DFT results

## c-boron nitride, H interstitial paired with a H interstitial (H_i–H_i), charge state 0, C_3v symmetry
RPBE at r2SCAN's lattice results
H–N bond length at the defect: 0.993 angstrom
H···N distance to the nearest acceptor faced by the defect's H nearest to N: 2.027 angstrom
minimum H-B bond distance at the defect site: 1.102 angstrom